First-principles data

Rb2CdPuO6 in Fm-3m | r²SCAN | atomic volume 15.4 Å3/atom
C8H15N3O3S in P-1 | r²SCAN+rVV10 | atomic volume 8.9 Å3/atom
Zr2Cr4Ge3C3 in C2/c | r²SCAN | atomic volume 12.9 Å3/atom
sodium silver neptunium oxide (Na2AgNpO6) in C2/m | r²SCAN (remark: Its Ag is formally divalent, but has no moment here. Opposed spins weren't tried, and may lie lower and have a far wider gap, so this state and its values may be false) | atomic volume 13.9 Å3/atom
Sc-Au-In compound Sc5Au2In4 in Pbam | r²SCAN | atomic volume 21.3 Å3/atom
C10H16Cl6 in C2/c | r²SCAN+rVV10 | atomic volume 11.1 Å3/atom
Zr-Ni-Pt compound ZrNi2Pt in Cmcm | r²SCAN | atomic volume 14.1 Å3/atom
silver palladium ruthenium fluoride (Ag2PdRuF8) in P-1 | r²SCAN | atomic volume 14.5 Å3/atom